Simulation summary

According to r2SCAN, against HSE06's band edges, interstitial Cu in alpha-quartz GeO2 (P3121) has a donor level below the CBM of 0.23 eV and a distance of the deepest charge transition level from the closer band edge of 1.97 eV.
At the r2SCANh level, Ga15 Ge2 In16 P31 (R3m) shows a ΔEf of -0.4 eV per atom.